We ran DD-PBE0 on HSE06 geometries on a Mn-for-Ga substitution paired with a N vacancy in wurtzite gallium mononitride in P6₃mc (charge +2, spin 3/2, about Cs symmetry, nucleus: Ga with 3 N at 1.89 Å, 3.45 Å from the atom with the most spin) (remark: may be spin-contaminated; the isotropic part lacks core polarization) and found that its isotropic hyperfine parameter a(⁶⁹Ga) is -2.54 MHz and its axial hyperfine coupling constant b of ⁶⁹Ga (with A∥ = a + 2b) is -7.18 MHz. We ran DFT-HSE06 on a Be-for-Ga substitution paired with a Ti-for-Ga substitution in monoclinic gallia (charge +1, spin 1/2, on the Ga site with 4 O at a mean 1.84 Å and the Ga site with 6 O at a mean 2.00 Å, about Cs symmetry, nucleus: Ga with 6 O at 1.91 to 2.10 Å, 2.1 Å from the atom with the most spin, mean of 2 alike) (remark: the isotropic part lacks core polarization) and found that its isotropic hyperfine parameter a(⁶⁹Ga) is -47.3 MHz and its axial hyperfine coupling constant b of ⁶⁹Ga (with A∥ = a + 2b) is -0.82 MHz.